First-principles data

HSE06 predicts that the (100) surface of Be2Y2SiO7 [P-421m] (7.3 Å film) has a calculated bandgap of 5.47 eV. HSE06 predicts that the (100) surface of Ir₃Ni [#139] (thickness t = 7.5 Å) has a calculated bandgap of 0.00 eV. HSEsol predicts that the (111) surface of Cs₂BiF₆ [#225] (thickness t = 5.4 Å) has a calculated bandgap of 0.00 eV. r2SCAN+rVV10 predicts that the (110) surface of Sc₂RhZn [#225] (thickness t = 9.2 Å) has a calculated bandgap of 0.00 eV. HISS gives the (110) surface of Pb2CdSeTe2 [C2/m] (8.3 Å film) a calculated bandgap of 1.93 eV. HSE06 gives a (001) thin film of Ti₄CSb₂ (slab thickness of about 14 Å, indexed in the ordered cell, Ti atoms nearest the surface replaced with Sc) a calculated bandgap of 0.00 eV. HSE06 gives BaCaSnSb₂ [#5] a calculated bandgap of 0.00 eV. HSE06 predicts that the (110) surface of Zr₃Ag₅ [#123] (thickness t = 9.4 Å) has a calculated bandgap of 0.00 eV. HSE06 gives the (112̄0) surface of HgBiAs [#160] (thickness t = 6.0 Å) a calculated bandgap of 0.48 eV. r2SCAN gives the (010) surface of MgCd₂ZnO₄ [#12] (thickness t = 7.9 Å) a calculated bandgap of 0.21 eV. r2SCAN gives the (010) surface of MgSnZn2O4 [Cm] (8.4 Å film) (remark: doubtful: the cells may differ in a second way, such as a distortion that only some of them made, so their differences needn't come from the stated change) a calculated bandgap of 1.44 eV. LDA predicts that Hf₅MnRh₄ [#123] has a calculated bandgap of 0.00 eV. MS1 predicts that HfZrSe₆ [#2] has a calculated bandgap of 0.70 eV. HISS gives Nb3VMo2Si4 [Amm2] a calculated bandgap of 0.00 eV. HSE06 gives the (100) surface of ScRuNiSi₂ [#119] (thickness t = 9.6 Å) a calculated bandgap of 0.00 eV. PBEsol+DMFT gives YMnFeSi₂ [#119] a calculated bandgap of 0.00 eV.